First-principles data

Formula, Symmetry, System, Functional, Result
Si4GeSn3, Cm, "-4.5% equibiaxial strain in (001), other strain components zero", r2SCAN, density of states N(E) averaged over approximately EF ± 0.2 eV 0.155 states/eV per atom; total energy per atom referenced to zero strain 56.17 meV per atom; average in-plane stress (tensile positive) -8.291 GPa
LaY, R-3m, -, r2SCAN, density of states N(E) averaged over approximately EF ± 0.2 eV 1.125 states/eV per atom; average electron speed at the Fermi level 3.610 10⁵ m/s
AgCuCoSn, Pmm2, -, PBE, density of states N(E) averaged over approximately EF ± 0.2 eV 0.442 states/eV per atom
AgInV2O6, P4/mmm, pressure: 8 GPa, PBE, density of states N(E) averaged over approximately EF ± 0.2 eV 0.388 states/eV per atom; spin polarization P close to the Fermi level -5.14 %
AgAuNi4Sn4, Pm, +2.4% strain applied along the [010] axis, vdW-DF2, density of states N(E) averaged over approximately EF ± 0.2 eV 0.361 states/eV per atom
Ni6GeSi2, P-62m, -, PBE, density of states N(E) averaged over approximately EF ± 0.2 eV 0.420 states/eV per atom
L12 PdCu3, Pm-3m, -, r2SCAN, density of states N(E) averaged over approximately EF ± 0.2 eV 0.358 states/eV per atom
B2 LaMg, Pm-3m, +0.5% biaxial strain parallel to (110), PBEsol, density of states N(E) averaged over approximately EF ± 0.2 eV 1.056 states/eV per atom; average electron speed at the Fermi level 3.425 10⁵ m/s; total energy per atom referenced to zero strain 0.455 meV per atom; average in-plane stress (tensile positive) 0.400 GPa